Calculated properties

ilmenite-type CaSnO$_{3}$, holes in the valence band by HSE06 + SOC -> thermopower S with 1e+18 carriers/cm³ at 900 K 908 uV/K, thermopower S with 1e+19 carriers/cm³ at 900 K 710 uV/K, thermopower S with 1e+20 carriers/cm³ at 900 K 511 uV/K, thermopower S with 1e+21 carriers/cm³ at 900 K 312 uV/K
Ba$_{2}$LaAuO$_{6}$ [Fm$\bar{3}$m], holes in the valence band by HSE06 + SOC -> thermopower S with 1e+18 carriers/cm³ at 900 K 884 uV/K, thermopower S with 1e+19 carriers/cm³ at 900 K 686 uV/K, thermopower S with 1e+20 carriers/cm³ at 900 K 488 uV/K, thermopower S with 1e+21 carriers/cm³ at 900 K 294 uV/K
Ba$_{2}$Sn [Pnma], holes in the valence band by r2SCAN + SOC (remark: The undoped crystal's own electrons and holes change the coefficient by 10 μV/K or more up to 10¹⁹ per cm³ at 600 K and up to 10²⁰ at 900 K, and the second set's often at heavier doping and lower temperature too. Those values, of which some even have their sign reversed, hang on the gap, and on giving electrons and holes the same relaxation time. r2SCAN usually makes a gap too narrow. HSE06 gives these bands a gap of 0.38 eV) -> thermopower S with 1e+19 carriers/cm³ at 900 K 19 uV/K
Sr$_{2}$Al$_{6}$O$_{11}$ [Pnnm], holes in the valence band by r2SCAN + SOC (remark: The holes are so heavy that they may hop rather than move in bands, which the calculation assumes) -> thermopower S with 1e+18 carriers/cm³ at 900 K 739 uV/K, thermopower S with 1e+19 carriers/cm³ at 900 K 541 uV/K, thermopower S with 1e+20 carriers/cm³ at 900 K 342 uV/K, thermopower S with 1e+21 carriers/cm³ at 900 K 140 uV/K
Bi$_{3}$AsSe$_{3}$ [P2$_{1}$/m], holes in the valence band by r2SCAN + SOC (remark: The undoped crystal's own electrons and holes change the coefficient by 10 μV/K or more up to 10¹⁹ per cm³ at 300 K, up to 10²⁰ at 600 K and up to 10²⁰ at 900 K, and the second set's often at heavier doping and lower temperature too. Those values, of which some even have their sign reversed, hang on the gap, and on giving electrons and holes the same relaxation time. r2SCAN usually makes a gap too narrow. HSE06 gives these bands a gap of 0.04 eV) -> thermopower S with 1e+18 carriers/cm³ at 900 K -53 uV/K, thermopower S with 1e+19 carriers/cm³ at 900 K -37 uV/K, thermopower S with 1e+20 carriers/cm³ at 900 K 94 uV/K
AuAsSe [Pca2$_{1}$], holes in the valence band by r2SCAN + SOC (remark: The undoped crystal's own electrons and holes change the coefficient by 10 μV/K or more up to 10¹⁹ per cm³ at 600 K and up to 10¹⁹ at 900 K, and the second set's often at heavier doping and lower temperature too. Those values, of which some even have their sign reversed, hang on the gap, and on giving electrons and holes the same relaxation time. r2SCAN usually makes a gap too narrow. HSE06 gives these bands a gap of 0.71 eV) -> thermopower S with 1e+18 carriers/cm³ at 900 K -9 uV/K
KLi6BiO6 [R-3m], holes by HSE06 + SOC -> thermopower S with 1e+18 carriers/cm³ at 900 K 825 uV/K, thermopower S with 1e+19 carriers/cm³ at 900 K 626 uV/K, thermopower S with 1e+20 carriers/cm³ at 900 K 428 uV/K, thermopower S with 1e+21 carriers/cm³ at 900 K 230 uV/K
LuNbO$_{4}$ [C2/m], holes in the valence band by HSE06 + SOC (remark: The holes are so heavy that they may hop rather than move in bands, which the calculation assumes) -> thermopower S with 1e+18 carriers/cm³ at 900 K 896 uV/K, thermopower S with 1e+19 carriers/cm³ at 900 K 698 uV/K, thermopower S with 1e+20 carriers/cm³ at 900 K 499 uV/K, thermopower S with 1e+21 carriers/cm³ at 900 K 299 uV/K
Ti$_{2}$Pt$_{2}$GaSb [I$\bar{4}$2d], electron carriers by HSE06 + SOC -> thermopower S with 1e+18 carriers/cm³ at 900 K -759 uV/K, thermopower S with 1e+19 carriers/cm³ at 900 K -598 uV/K, thermopower S with 1e+20 carriers/cm³ at 900 K -401 uV/K, thermopower S with 1e+21 carriers/cm³ at 900 K -209 uV/K
Bi$_{2}$Ge$_{3}$Te$_{6}$ [R$\bar{3}$m], holes in the valence band by r2SCAN + SOC (remark: The undoped crystal's own electrons and holes change the coefficient by 10 μV/K or more up to 10¹⁸ per cm³ at 300 K, up to 10²⁰ at 600 K and up to 10²⁰ at 900 K, and the second set's often at heavier doping and lower temperature too. Those values hang on the gap, and on giving electrons and holes the same relaxation time. r2SCAN usually makes a gap too narrow. HSE06 gives these bands a gap of 0.19 eV) -> thermopower S with 1e+18 carriers/cm³ at 900 K 110 uV/K, thermopower S with 1e+19 carriers/cm³ at 900 K 129 uV/K, thermopower S with 1e+21 carriers/cm³ at 900 K 116 uV/K
bowieite (Rh$_{2}$S$_{3}$), electron carriers by r2SCAN + SOC (remark: The undoped crystal's own electrons and holes change the coefficient by 10 μV/K or more up to 10¹⁹ per cm³ at 600 K and up to 10²⁰ at 900 K, and the second set's often at heavier doping and lower temperature too. Those values, of which some even have their sign reversed, hang on the gap, and on giving electrons and holes the same relaxation time. r2SCAN usually makes a gap too narrow) -> thermopower S with 1e+18 carriers/cm³ at 900 K 11 uV/K
rhombohedral Bi2Se3 [R-3m], electrons by HSE06 + SOC -> thermopower S with 1e+18 carriers/cm³ at 900 K -52 uV/K